Calculated properties

Within mBEEF, Ca2CdO3 in P-3m1 is found to have a formation energy per atom of -2.54 eV per atom.
TiMo2TaSi4 in Pmm2 was studied in MS1, where its formation energy per atom equals -0.21 eV per atom.
Within r²SCAN, Mg2HgO3 in P-6m2 is found to have a formation energy per atom of -1.87 eV per atom.
Al2Mo3Nb3 in Pmm2 was studied in TM (remark: doubtful: it includes the strain energy of another functional's geometry), where its formation energy per atom equals -0.23 eV per atom.
Within MACE-MPA-0 (machine-learned potential), Al2GaO6Pd3 in C2/m is found to have a formation energy per atom of -1.79 eV per atom.
BiGa2S4Sb in P2 was studied in LDA, where its formation energy per atom equals -0.53 eV per atom.
Within PET-OMat-S (machine-learned potential), AuGa3Sc3Si2 in P-62m is found to have a formation energy per atom of -0.61 eV per atom.
Within r²SCAN, B6ScW2 in P6/mmm is found to have a formation energy per atom of -0.48 eV per atom.
BGaLi2S4 in I-4 was studied in GGA-PBEsol, where its formation energy per atom equals -0.94 eV per atom.
Within PET-MAD-S 1.6 (machine-learned potential), AgPdSn2 in P4/mmm is found to have a formation energy per atom of -0.07 eV per atom.
AgGeO4Sc in I-4 was studied in SevenNet-l3i5 (machine-learned potential), where its formation energy per atom equals -1.92 eV per atom.
Within LDA, Co2NbZr2 in Immm (remark: doubtful: it includes the strain energy of another functional's geometry) is found to have a formation energy per atom of -0.29 eV per atom.
AgBa2Ga in R3m was studied in r2SCAN+rVV10, where its formation energy per atom equals -0.31 eV per atom.
In2PbI6 in R3 was studied in r²SCAN, where its formation energy per atom equals -0.78 eV per atom.
Co2Si2V in I4/mmm was studied in RPA@r2SCAN, where its formation energy per atom equals -0.22 eV per atom.
Within rev-vdW-DF2, IrKSe2 in R3m is found to have a formation energy per atom of -0.58 eV per atom.
P2Rb2Si in Ibam was studied in vdW-DF-C09 (remark: doubtful: it includes the strain energy of another functional's geometry), where its formation energy per atom equals -0.56 eV per atom.
Within SCAN, InPtPd2 in P4/mmm (remark: doubtful: it includes the strain energy of another functional's geometry) is found to have a formation energy per atom of -0.47 eV per atom.
Within PET-OMat-S (machine-learned potential), Ag2CoInPd in P3m1 is found to have a formation energy per atom of 0.14 eV per atom.
Within AM05, PZn2Zr6 in P-62m is found to have a formation energy per atom of -0.51 eV per atom.
Within r²SCAN, MgZn2Te3 in Cmc21 is found to have a formation energy per atom of -0.72 eV per atom.
Ca2LaNbO6 in C2/m was studied in AM05, where its formation energy per atom equals -3.15 eV per atom.
Within LDA, GaLaSi in C2/m is found to have a formation energy per atom of -0.61 eV per atom.
CdSSe3Zn3 in P3m1 was studied in SCAN+rVV10, where its formation energy per atom equals -0.75 eV per atom.
Ca2GeSnZn2 in P-6m2 was studied in AM05+SOC (remark: doubtful: it includes the strain energy of another functional's geometry), where its formation energy per atom equals -0.48 eV per atom.
K2SSb2SeTe2 in P1 was studied in AM05, where its formation energy per atom equals -0.61 eV per atom.
Within LAK, O4ScTa in Pnc2 (remark: doubtful: it includes the strain energy of another functional's geometry) is found to have a formation energy per atom of -3.56 eV per atom.
Sn2ZrS3Te3 in P3m1 was studied in r2SCAN+rVV10, where its formation energy per atom equals -0.69 eV per atom.
Within SevenNet-0 (machine-learned potential), InAsO4 in I-4 is found to have a formation energy per atom of -1.35 eV per atom. When InAsO4 (phase not stated) is measured, the formation enthalpy is -233.8 kcal/mol (298 K).
K2LaAgI6 in P-3m1 was studied in PET-MAD-S 1.6 (machine-learned potential), where its formation energy per atom equals -1.55 eV per atom.
Within LDA, AsBGa2InP3 in Cm (remark: doubtful: it includes the strain energy of another functional's geometry) is found to have a formation energy per atom of -0.11 eV per atom.
L10 PtV was studied in MACE-MPA-0 (machine-learned potential), where its formation energy per atom equals -0.56 eV per atom.